Computed values

As1 Se4 Y5 (space group Immm) by MACE-MPA-0 (machine-learned potential) -> lowest q = 0 optical phonon frequency ν_opt (minus sign if imaginary) 44.09 1/cm
Al1 Nb1 O6 Pb2 (space group Amm2) by MACE-MPA-0 (machine-learned potential) -> lowest q = 0 optical phonon frequency ν_opt (minus sign if imaginary) 38.49 1/cm
Li5 Ta1 Zn4 (space group P4/mmm) by PBEsol -> lowest q = 0 optical phonon frequency ν_opt (minus sign if imaginary) 35.61 1/cm
Be1 Ge1 Na2 Sb2 (space group P3m1) by PET-OMAD-S (machine-learned potential) -> lowest q = 0 optical phonon frequency ν_opt (minus sign if imaginary) 34.40 1/cm
Al1 Ga1 In2 Sb4 (space group P3m1) by PBEsol -> lowest q = 0 optical phonon frequency ν_opt (minus sign if imaginary) 26.36 1/cm
Al5 Cu1 Ti4 (space group P4/mmm) by MACE-MPA-0 (machine-learned potential) -> lowest q = 0 optical phonon frequency ν_opt (minus sign if imaginary) 78.79 1/cm
Cd1 S2 Sn1 (space group Amm2) by rVV10 -> lowest q = 0 optical phonon frequency ν_opt (minus sign if imaginary) 35.42 1/cm
Lu2AsTe (space group P63/mmc) by HSE06 -> lowest q = 0 optical phonon frequency ν_opt (minus sign if imaginary) 55.03 1/cm